Calculated properties

2H-copper(I) aluminate, -4.5% strain applied along the [1$\bar{1}$00] axis | DFT (PBEsol) | strain-induced change in total energy: 19.20 meV/atom | axial stress under uniaxial loading (tensile positive): -13.35 GPa
monoclinic ZrHfMg$_2$N$_4$ [P2/m], under biaxial strain of +3.6% in the (010) plane | DFT (r2SCAN) | strain-induced change in total energy: 38.36 meV/atom | mean biaxial stress (tension positive): 14.47 GPa
trigonal PtSnS$_4$ [P$\bar{3}$m1], +3% strain applied along the [1$\bar{1}$00] axis | r²SCAN+D3(BJ) | strain-induced change in total energy: 8.378 meV/atom | axial stress under uniaxial loading (tensile positive): 4.342 GPa
CdIn2SnO6 [R3], +1.5% uniaxial strain along [1-100] | DFT-LDA | strain-induced change in total energy: 1.544 meV/atom | axial stress under uniaxial loading (tensile positive): 2.635 GPa
monoclinic TaRbSCl$_4$ [C2], under biaxial strain of -1% in the (010) plane | DFT (r2SCAN) | strain-induced change in total energy: 0.424 meV/atom | mean biaxial stress (tension positive): -0.237 GPa
trigonal In$_6$P$_3$AsSb$_2$ [P3m1], -1.5% strain applied along the [1$\bar{1}$00] axis | r²SCAN+D3(BJ)-ATM+SOC | strain-induced change in total energy: 1.502 meV/atom | axial stress under uniaxial loading (tensile positive): -1.107 GPa
ScInGaN3 [P3m1], +1.5% uniaxial strain along [0001], other dimensions held | DFT (r2SCAN) | strain-induced change in total energy: 3.081 meV/atom | axial stress under uniaxial loading (tensile positive): 6.185 GPa
monoclinic SnTi$_2$Ca$_2$SiO$_{10}$ [C2], (010)-plane biaxial strain: +2.25%, cell clamped out of plane | DFT (PBEsol) | strain-induced change in total energy: 8.822 meV/atom | mean biaxial stress (tension positive): 4.846 GPa
tetragonal Na$_2$GeN$_2$ [I4/mmm], (100)-plane biaxial strain: +1.5%, cell clamped out of plane | DFT (r2SCAN) | strain-induced change in total energy: 2.929 meV/atom | mean biaxial stress (tension positive): 1.846 GPa
cubic AlSc$_3$N$_4$ [Pm$\bar{3}$m], -1.5% strain applied along the [001] axis | DFT (PBEsol) | strain-induced change in total energy: 3.021 meV/atom | axial stress under uniaxial loading (tensile positive): -6.054 GPa
2H-tungsten(IV) sulfide, -1.5% strain applied along the [1$\bar{1}$00] axis | r²SCAN+D3(BJ) | strain-induced change in total energy: 3.239 meV/atom | axial stress under uniaxial loading (tensile positive): -3.800 GPa
trigonal ZnCdSSe [P3m1], under biaxial strain of -0.8% in the (0001) plane | PET-MAD-S 1.6 (machine-learned potential) | strain-induced change in total energy: 1.011 meV/atom | mean biaxial stress (tension positive): -0.847 GPa
γ-H$_4$NBr, -0.75% strain applied along the [100] axis | PBEsol+D3 | strain-induced change in total energy: 0.074 meV/atom | axial stress under uniaxial loading (tensile positive): -0.317 GPa
ZnTe (zinc telluride), uniaxial strain ∥ [111]: +1.6%, transverse dimensions constant | bond-order (force field) | strain-induced change in total energy: 1.944 meV/atom | axial stress under uniaxial loading (tensile positive): 1.391 GPa
cubic TiZn$_6$O$_8$ [Fm$\bar{3}$m], +1.5% strain applied along the [111] axis | rigid-ion Morse (force field) | strain-induced change in total energy: 1.810 meV/atom | axial stress under uniaxial loading (tensile positive): 3.886 GPa
MoSi2-type Au2Al [I4/mmm], +3% biaxial strain in the (110) plane, other dimensions held | PET-OMAD-S (machine-learned potential) | strain-induced change in total energy: 25.63 meV/atom | mean biaxial stress (tension positive): 7.721 GPa
SnSiO4 [Cmmm], +1% biaxial strain in the (010) plane | DFT (r2SCAN) | strain-induced change in total energy: 4.390 meV/atom | mean biaxial stress (tension positive): 7.388 GPa
tetragonal ZnMgGeS$_4$ [I$\bar{4}$], -2.4% strain applied along the [110] axis | DFT (r2SCAN) | strain-induced change in total energy: 2.794 meV/atom | axial stress under uniaxial loading (tensile positive): -1.726 GPa
tetragonal strontium acetylide, under biaxial strain of -2.4% in the (110) plane | DFT (r2SCAN) | strain-induced change in total energy: 11.79 meV/atom | mean biaxial stress (tension positive): -4.333 GPa
cubic Ag$_4$PdCa [F$\bar{4}$3m], (111)-plane biaxial strain: +1%, cell clamped out of plane | SevenNet-l3i5 (machine-learned potential) | strain-induced change in total energy: 1.942 meV/atom | mean biaxial stress (tension positive): 1.516 GPa
MgCd7SSe7 [P3m1], -0.5% biaxial strain in the (0001) plane | DFT (r2SCAN) | strain-induced change in total energy: 0.363 meV/atom | mean biaxial stress (tension positive): -0.419 GPa
NaLuO2 [P63/mmc], +1% uniaxial strain along [1-100] | DFT (PBEsol) | strain-induced change in total energy: 0.910 meV/atom | axial stress under uniaxial loading (tensile positive): 2.212 GPa
monoclinic SnCu$_4$SiS$_6$ [Cm], (001)-plane biaxial strain: -3.6%, cell clamped out of plane | r²SCAN+D3(BJ) | strain-induced change in total energy: 30.47 meV/atom | mean biaxial stress (tension positive): -7.982 GPa
tetragonal SnHfO$_4$ [I$\bar{4}$m2], under biaxial strain of +0.8% in the (110) plane | DFT (PBEsol) | strain-induced change in total energy: 0.876 meV/atom | mean biaxial stress (tension positive): 1.411 GPa